Compound  System  Functional  Remark  Result
gaseous HfCp2F  name: bis(cyclopentadienyl)fluorohafnium  G0W0@ωB97X-D3(BJ)//ωB97X-D3(BJ)  not checked against measurements  vertical ionization energy from occupied level 13 (counted from the HOMO, degenerate levels as one) 14.1 eV; vertical ionization energy from occupied level 14 (counted from the HOMO, degenerate levels as one) 17.6 eV; vertical ionization energy from occupied level 15 (counted from the HOMO, degenerate levels as one) 18.1 eV; vertical ionization energy from occupied level 16 (counted from the HOMO, degenerate levels as one) 22.6 eV; vertical ionization energy from occupied level 17 (counted from the HOMO, degenerate levels as one) 27.0 eV; vertical ionization energy from occupied level 18 (counted from the HOMO, degenerate levels as one) 33.5 eV
gaseous SiF4(NHMe2)  name: (dimethylamine)tetrafluorosilicon  G0W0@ωB97X-D3(BJ)//ωB97X-D3(BJ)  -  vertical ionization energy from occupied level 13 (counted from the HOMO, degenerate levels as one) 18.6 eV; vertical ionization energy from occupied level 14 (counted from the HOMO, degenerate levels as one) 19.8 eV